DFT results

| crystal | space group | method | remark | result |
|---|---|---|---|---|
| AlSc | Pm-3m | r2SCAN meta-GGA | not checked against measurements | bulk ballistic conductance per area at 300 K (along [011]) 0.387 ×10¹⁵ S/m² |
| Al3Ir | P63/mmc | PBEsol + non-self-consistent spin-orbit coupling on rescaled r2SCAN geometries | not checked against measurements | bulk ballistic conductance per area at 300 K (along [1-210]) 0.267 ×10¹⁵ S/m² |
| Pd2Al3 | P-3m1 | r2SCAN meta-GGA | not checked against measurements | bulk ballistic conductance per area at 300 K (along [11-20]) 0.538 ×10¹⁵ S/m² |